Calculated properties

With HSE06 hybrid DFT, we obtain for interstitial Ta in 4H-SiC (space group P63mc) (in its lowest form at each charge) (remark: not checked against measurements) a transition level above the valence band top at a hydrostatic volume change of -1.5% (+2/+1) of 1.627 eV, a transition level above the valence band top at a hydrostatic volume change of +1.5% (+2/+1) of 1.616 eV, a transition level above the valence band top at -2% biaxial strain in the (001) plane (+2/+1) of 1.591 eV, a transition level above the valence band top at -1% strain under uniaxial stress along [100] in the most favourable orientation (+2/+1) of 1.566 eV and a transition level above the valence band top at +1% strain under uniaxial stress along [100] in the most favourable orientation (+2/+1) of 1.573 eV.

Calculations on Rh_6 cluster adsorbed on Cu(100) (lowest-energy geometry found, no chemical reaction with the support) with r²SCAN+rVV10 (remark: this method missed its lab check) yield a binding energy per atom against isolated adatoms (positive if bound) of 0.82 eV, an energy per atom relative to the bulk metal of 0.87 eV, a binding energy per atom against free atoms (positive if bound) of 4.92 eV and an energy to split into adsorbed clusters of 3 and 3 atoms of 1.76 eV.

Calculations on the gas-phase ion-pair formation e⁻ + GeH(NMe2)2 → GeH(NMe2)⁺ + NMe2⁻ + e⁻ with PBE0-D3(BJ)//ωB97X-D3(BJ) (remark: not checked against measurements) yield a thermochemical threshold energy at 0 K of 9.10 eV.

Calculations on [HfCl3(OH)(H2O)2]⁰(aq) (octahedral, S = 0) with B3LYP-D4/C-PCM with no outer waters yield a O-H bond length of the most positive H of 0.972 Å, a zero-point energy of 166.8 kJ/mol and a coordination number of Hf of 6.

Calculations on an In atom (bonded to 6 O; to 5 O without the defect; 2.84 Å from the defect) at an O vacancy holding one H (charge -1; as H on metal; the missing O was bonded to 4 In; nearest metals In at 1.8 Å, In at 2.0 Å, In at 2.6 Å, In at 2.8 Å and In at 3.4 Å) in amorphous In-Ga-Zn oxide (In:Ga:Zn = 4:1:1) with LAK on r²SCAN geometries (remark: such values missed their lab check, which had only other elements; a learned potential made the glass; it may ionize in a larger cell; metals trap two of the electrons, and in HSE06 such forms are almost never as stable as charge +1) yield a quadrupole coupling C_Q of ¹¹⁵In of 298 MHz.

With r²SCAN+rVV10, we obtain for Mg/O co-doped Al0.75Sc0.25N (2.08% Mg on metal sites, 2.08% O on anion sites) constrained to the flat-layered hexagonal geometry (zero external stress, random alloy modelled by one Al35Sc12MgN47O SQS) an effective coordination number of Al of 4.6, a mean bond length of Al of 1.968 Å, an effective coordination number of Sc of 4.9, a mean bond length of Sc of 2.100 Å, an effective coordination number of Mg of 4.7 and a mean bond length of Mg of 2.062 Å.

Calculations on slip by 1/2[110] on (001) in GaN (space group F-43m) (between atomic planes 1.12 Å apart) with LDA on r²SCAN geometries (remark: not checked against measurements) yield a unstable stacking fault energy (relaxed only along the normal) of 4911 mJ/m².

Calculations on an O atom (bonded to 2 In and 2 Zn; 3.95 Å from the defect) at interstitial H (charge +1; as a hydroxyl; nearest metals In at 2.6 Å, In at 2.7 Å, Ga at 2.9 Å, In at 3.0 Å and Ga at 3.1 Å) in amorphous mixed oxide of indium, gallium and zinc in the atomic proportions 3:1:2 with r2SCAN meta-GGA (remark: not checked against measurements; a learned potential made the glass; without the cell's charged background, about 0.2 eV higher per unit of positive charge; with the core hole its sign may differ) yield an initial-state O 1s binding-energy shift (relative to its element's mean in the defect-free film) of 0.02 eV and an initial-state O 1s binding-energy shift (relative to the same atom without the defect) of 0.11 eV.

With r²SCAN+rVV10 with PBEsol's Born charges and ε∞, we obtain for rutile TiO2 with 2 Al for Ti and 1 O vacancy in 16 formula units (lowest arrangement found, (110) film strained 50% of the way to the lattice of SnO2, space group Cm, the ideal rutile cell's axes a ≤ b, single domain at 0 K and fixed strain) (remark: this method missed its lab check; the rutile cell can't hold a distortion that may lower it; for one orientation of the dopants; the cell is polar, so this may be a frozen ferroelectric's response; r2SCAN+rVV10 missed a lab check of how strain shifts anatase's soft mode; undoped rutile TiO2 comes out much too soft) a polarization induced by 1 MV/cm (normal to the film, in the softer sense) of 3.85 μC/cm² and an energy density stored at 1 MV/cm (normal to the film, in the softer sense) of 1.93 J/cm³.

Calculations on the reaction AsH3 → AsH2* + H* on bare Ge(100) slab with buckled Ge–Ge dimers in p(2×2) periodicity (in-plane cell area 1.28 nm²) with r²SCAN+rVV10 (remark: this method missed its lab check on barriers; a lower path may exist) yield an activation barrier (from the adsorbed state) of 0.41 eV and a transition-state energy (relative to the separated reactants) of -0.41 eV.

Calculations on P42/nmc tetragonal HfO2, Nd on 18.8% of cation sites, compensating O vacancies on 4.69% of O sites (zero external stress, random alloy modelled by one Hf26Nd6O61 SQS) with HSE06 on r²SCAN+rVV10 geometries (remark: not checked against measurements; the tetragonal cell is distorted, and is tetragonal only on average; nearer to cubic than to tetragonal; 4f levels left out) yield a calculated band gap (counting any defect levels) of 5.60 eV.

Calculations on a Zn atom (neighbours O at 1.94, 2.00, 2.03, 2.07 and 2.12 Å; nearest metal Ga at 2.72 Å; 3.64 Å from the defect) at interstitial H (charge 0; as H on metal; nearest metals Zn at 1.7 Å, Ga at 1.9 Å, In at 2.9 Å, Ga at 3.1 Å and In at 3.1 Å) in amorphous mixed oxide of indium, gallium and zinc in the atomic proportions 2:2:1 with HSE06 on r²SCAN geometries (remark: a learned potential made the glass; the structure isn't a minimum in HSE06; the isotropic part lacks core polarization; this form is never the stable one in HSE06) yield an isotropic ⁶⁷Zn hyperfine coupling of -3.5 MHz, a principal ⁶⁷Zn hyperfine value (smallest in size) of -1.9 MHz, a principal ⁶⁷Zn hyperfine value (middle in size) of -3.9 MHz and a principal ⁶⁷Zn hyperfine value (largest in size) of -4.8 MHz.

With HSE06 on r²SCAN geometries, we obtain for an H atom (of a hydroxyl; nearest O at 1.005 and 1.70 Å; its O has Ga at 1.94 Å (which has 4 O), Zn at 2.00 Å (4 O), In at 2.34 Å (5 O)) at an O vacancy holding two H (charge +2; as one H on metal and a hydroxyl; the missing O was bonded to 2 In and 1 Zn; nearest metals In at 2.1 Å, In at 2.1 Å, Zn at 2.6 Å, Zn at 3.6 Å and Zn at 3.6 Å) in amorphous InGaZnO4 of low density (5.53 g/cm³) (remark: such values missed their lab check, which had only other elements; a learned potential made the glass) a quadrupole coupling C_Q of ²H of 0.182 MHz and a field-gradient asymmetry η of 0.02.

With r²SCAN-D4//ωB97X-D3(BJ), we obtain for the gas-phase ion-pair formation e⁻ + SnH3(OSiMe3) → SnH2(OSiMe3)⁺ (rearranged) + H⁻ + e⁻ (remark: not checked against measurements) a thermochemical threshold energy at 0 K of 8.85 eV.

Calculations on a C atom (bonded to 3 H and C; one of 2 alike) of intact adsorbed ZnEt2 on clean RuAl(110) (1.00 nm⁻² coverage) with r²SCAN ΔSCF on r²SCAN+rVV10 geometries (remark: not checked against measurements; at best metastable, as a reacted form is lower) yield a core-level C 1s binding-energy shift (relative to C bonded to 3 H and C in gaseous ZnEt2, after adding the adsorbate-free surface's work function) of -1.25 eV, an initial-state part of the C 1s shift (relative to C bonded to 3 H and C in gaseous ZnEt2, after adding the adsorbate-free surface's work function) of 0.97 eV and a final-state (screening) part of the C 1s shift (relative to C bonded to 3 H and C in gaseous ZnEt2, after adding the adsorbate-free surface's work function) of -2.22 eV.

With ωB97M-V/SMD//B3LYP-D4 with no outer waters, we obtain for [Ag(HSO4)(H2O)3]⁰(aq) (roughly tetrahedral, singlet, ligand bound by 1 sulfuryl O, protonated at sulfuryl O; ligand, in any protonation state: sulfate) a HOMO energy of -10.002 eV, a LUMO energy (may be a diffuse state) of 0.269 eV, a continuum solvation energy of -222.4 kJ/mol and a dipole moment of 21.61 D.

Calculations on a pair of neutral Na and Ga atoms in vacuum (lowest-energy state found, zero impact parameter, as a function of c.m. collision energy) with scalar-relativistic CCSD(T) (remark: not checked against measurements) yield a distance of closest approach (at 1000 eV) of 0.4383 Å and a distance of closest approach (at 3000 eV) of 0.2887 Å.

Calculations on Si_Sb in aluminum antimonide (space group #216) (charge state -1) with r2SCAN meta-GGA yield a distance from Si to Al (the 4 nearest Al) of 2.45 Å and a stretching force constant between Si and Al (the 4 nearest Al) of 6.1 eV/Å².

Calculations on a pair of neutral Cu and Sr atoms in vacuum (lowest state found, E(AB) − E(A) − E(B)) with scalar-relativistic LDA (remark: not checked against measurements) yield an interaction energy (0.25 Å apart) of 11137.1 eV, an interaction energy (0.3 Å apart) of 7233.9 eV, an interaction energy (0.35 Å apart) of 4811.3 eV, an interaction energy (0.4 Å apart) of 3354.7 eV, an interaction energy (0.45 Å apart) of 2399.0 eV and an interaction energy (0.5 Å apart) of 1746.7 eV.

Calculations on the formation of HCO* and H* from adsorbed CHOH on (010)-oriented ScSi with Sc/Si surface termination (Miller indices for c < a < b) with rev-vdW-DF2 (remark: the program warned about an electronic state) yield a O-H distance in the transition state (breaking bond) of 1.22 Å, a magnitude of the transition state's imaginary frequency (rigid slab) of 1063 cm-1, a net Bader charge on the adsorbate in the transition state of -1.20 e and a zero-point correction to the forward barrier of -0.22 eV.

Calculations on a Cl atom (in Cl3Hf; bonded to Hf) of reacted HfCl4 (split into Cl3Hf (on F, O and Zn) and Cl (on Zn)) on fluorinated wurtzite ZnO(10-10), with 11.9 F per nm² (0.75 nm⁻² coverage) with r²SCAN ΔSCF on r²SCAN+rVV10 geometries (remark: its lab check passed, but had no case like this; the surface is metastable, as it has a lower form; other products may be lower) yield a core-level Cl 2p3/2 binding energy (from the vacuum level of the adsorbate-free surface, calibrated to one measured line) of 205.11 eV.

Calculations on the metal atom (of those within 4 Å) whose 1s level changes most at interstitial H (charge +1) in amorphous In-Ga-Zn oxide (In:Ga:Zn = 10:1:1) with LAK ΔSCF on r²SCAN geometries (remark: not checked against measurements; a learned potential made the glass; without the cell's charged background, about 0.2 eV higher per unit of positive charge) yield a core-level Zn 2p binding-energy shift (relative to its element's mean in the defect-free film, mean over 5 sites where that is Zn) of 0.33 eV, a core-level Zn 2p binding-energy shift (relative to its element's mean in the defect-free film, lowest of 5 sites where that is Zn) of 0.14 eV and a core-level Zn 2p binding-energy shift (relative to its element's mean in the defect-free film, highest of 5 sites where that is Zn) of 0.51 eV.

Calculations on the reaction Ru(dmbd)(CO)3 → Ru(dmbd)(CO)2* + CO (neutral ligand's displacement; dmbd = 2,3-dimethylbutadiene) on β-Si3N4(0001) terminated with 6.0 NH2 and 6.0 NH groups per nm² (in-plane supercell area 1.50 nm²) with r²SCAN+rVV10 yield a zero-point correction to the activation barrier (from the adsorbed state) of -0.02 eV, a zero-point correction to the transition-state energy (relative to the separated reactants) of -0.01 eV, a zero-point correction to the adsorption energy before reaction of 0.00 eV and a zero-point correction to the reaction energy (from the separated reactants to the separated products) of -0.05 eV.

Calculations on Ga3PdSr (space group #63) (r²SCAN geometry, c < a < b setting) with PBEsol + Boltzmann transport with a constant relaxation time (remark: the same calculation in r2SCAN missed its lab check on Hall coefficients for a constant mean free path; a component's sign depends on the scattering that is assumed) yield an ordinary weak-field Hall coefficient at 295 K (negative if electron-like) (field along a) of 1.97 ×10⁻¹⁰ m³/C, an ordinary weak-field Hall coefficient at 295 K (negative if electron-like) (field along b) of -2.41 ×10⁻¹⁰ m³/C, an ordinary weak-field Hall coefficient at 295 K (negative if electron-like) (field along c) of -0.699 ×10⁻¹⁰ m³/C and an ordinary weak-field Hall coefficient at 295 K (negative if electron-like) (averaged over directions) of -0.381 ×10⁻¹⁰ m³/C.